DFT results

## Pd2PtSeS5, atomically thin sheet
PET-OMAD-S+D3(BJ) (machine-learned potential) results
remark: doubtful: the cell and its end members may not have kept one structure
mixing energy relative to isostructural Pt3SeS5 and Pd3SeS5 sheets: -2.445 meV per atom